Calculated properties

[PBEsol molecular dynamics] bare Pt(111), one impact of a neutral 14.3 eV Xe atom, incident at 45° from the normal, on a line that passes 0.44 Å from Pt at the top and 1.89 Å from Pt at the top, slab at 0 K (remark: not checked against measurements; one trajectory, not a mean): number of substrate bonds left broken = 0.00
[r2SCAN molecular dynamics] clean (100)-oriented tungsten surface, one impact of a neutral 15 eV He atom, incident along the normal, on a line that passes 1.46 Å from W at the top and 1.59 Å from W at the top, slab at 0 K (remark: not checked against measurements; one trajectory, not a mean): number of the slab's bonds left broken (between the atoms that remain, after relaxing) = 0.00
[r2SCAN molecular dynamics] p(2×2)-reconstructed clean Si(100) with buckled dimers, one impact of a neutral 75 eV Ar atom, launched straight down at a 0 K slab, toward a spot 0.1 Å from the highest Si atom, on a line 0.10 Å from a top Si and 1.82 Å from another Si 1.4 Å below the top (remark: not checked against measurements; one trajectory, not a mean): number of the slab's bonds left broken (between the atoms that remain, after relaxing) = 15, number of new bonds in the slab (between the atoms that remain, after relaxing) = 26